Computed values

With RPBE on rescaled r²SCAN geometries, we obtain for a freestanding 1.13-nm-thick (110)-oriented thin film of MoSi2 (molybdenum disilicide) (#139) (5 layers of atoms, upper face decorated with ordered hydrogen adatoms at an areal density of 5.6 nm⁻²) (remark: not checked against measurements) an energy of adsorption per hydrogen atom from 1/2 H2, negative when bound, neglecting zero-point vibrations of -0.11 eV.

With RPBE on rescaled r²SCAN geometries, we obtain for a freestanding 1.12-nm-thick (10-10)-oriented thin film of MoP (molybdenum phosphide) (#187) (8 atomic layers thick, inequivalent surfaces, P-terminated top covered by an ordered hydrogen overlayer at 9.7 atoms nm⁻²) (remark: not checked against measurements) an energy of adsorption per hydrogen atom from 1/2 H2, negative when bound, neglecting zero-point vibrations of -0.19 eV.

Calculations on a freestanding 1.18-nm-thick (001)-oriented thin film of NbAs (niobium arsenide) (#109) (8 atomic layers thick, inequivalent surfaces, Nb-terminated top covered by an ordered hydrogen overlayer at 8.3 atoms nm⁻²) with r²SCAN (remark: not checked against measurements; magnetic here, unlike the bulk, perhaps spuriously) yield an energy of adsorption per hydrogen atom from 1/2 H2, negative when bound, neglecting zero-point vibrations of -0.70 eV.

With RPBE on rescaled r²SCAN geometries, we obtain for a freestanding 0.84-nm-thick (001)-oriented thin film of NiSi (nickel monosilicide) (#62) (atomic layers: 12, termination: Si on Ni (both surfaces), as-cut outer layer spacing: 0.59 Å, adsorbate: H (ordered, top surface), coverage: 5.9 atoms/nm²) (remark: not checked against measurements) an energy of adsorption per hydrogen atom from 1/2 H2, negative when bound, neglecting zero-point vibrations of -0.40 eV.

With PBEsol on rescaled r²SCAN geometries, we obtain for a free-standing 0.76 nm thick (100) film of Rh (Fm-3m) (4 atomic layers, with 6.9 H atoms/nm² adsorbed in an ordered layer on the top face) (remark: not checked against measurements) an energy of adsorption per hydrogen atom from 1/2 H2, negative when bound, neglecting zero-point vibrations of -0.75 eV.

With RPBE on rescaled r²SCAN geometries, we obtain for a freestanding 0.64-nm-thick (100)-oriented thin film of TiN (titanium nitride) (#225) (3 layers of atoms, upper face decorated with ordered hydrogen adatoms at an areal density of 5.6 nm⁻²) (remark: not checked against measurements) an energy of adsorption per hydrogen atom from 1/2 H2, negative when bound, neglecting zero-point vibrations of 0.57 eV.

With r²SCAN, we obtain for a freestanding 1.05-nm-thick (110)-oriented thin film of RhAl (rhodium aluminide) (#221) (5 layers of atoms, upper face decorated with ordered hydrogen adatoms at an areal density of 8 nm⁻²) (remark: not checked against measurements) an energy of adsorption per hydrogen atom from 1/2 H2, negative when bound, neglecting zero-point vibrations of -0.47 eV.

With r²SCAN, we obtain for a freestanding 1.15-nm-thick (111)-oriented thin film of Al (aluminum) (#225) (5 layers of atoms, upper face decorated with ordered hydrogen adatoms at an areal density of 7.3 nm⁻²) (remark: not checked against measurements; the adsorbed layer is unstable against desorbing as molecules) an energy of adsorption per hydrogen atom from 1/2 H2, negative when bound, neglecting zero-point vibrations of 0.23 eV.